DFT results

pristine tungsten (211) surface, recoil ejection of W from the surface, kick along the outward normal to the W atom, which has 8 W-W bonds to the surface and is outermost, 0.98 nm² cell at 0 K, one trajectory after a recoil of 10.59 eV / r²SCAN molecular dynamics / W height change z(16.35 fs) − z(0) 0.53 Å / W height change z(35.12 fs) − z(0) 1.06 Å / W height change z(53.43 fs) − z(0) 1.51 Å / W height change z(79.5 fs) − z(0) 2.04 Å / W height change z(111.63 fs) − z(0) 2.57 Å / W height change z(147.63 fs) − z(0) 3.04 Å